{"formula": "LaTiTaGe2", "sg": "I-4m2", "xc": "r2SCAN", "V_zz(Ge) [×10²¹ V/m²]": 9.96, "Ge quadrupolar asymmetry parameter η_Q": 0.10, "modulus of the germanium nuclear quadrupole coupling e²Qq/h [MHz]": 47.2, "highest Ge NQR frequency [MHz]": 7.86}
{"formula": "MnPtF6", "sg": "R-3", "xc": "HSE06", "largest magnitude of the magnetisation integrated over one Mn-centred atomic sphere [μ_B]": 4.23}